Calculated properties

According to PBEsol, MgGeZn2S2O2 [Pmm2] (remark: doubtful: the cell and its end members may not have kept one structure) has a mixing energy relative to MgGeZn2O4 and MgGeZn2S4 in the Pmm2 structure of 38.13 meV per atom.